DFT results

Compound  Functional  Remark  ΔE_diss(0 K) [eV]
gas-phase dissociation Fe(CO)4(PMe3)⁺ → Fe(CO)4 + PMe3⁺  ωB97M-V//ωB97X-D3(BJ)  not checked against measurements; the double hybrid and the other functionals disagree; a ground state's spin is unsure  3.16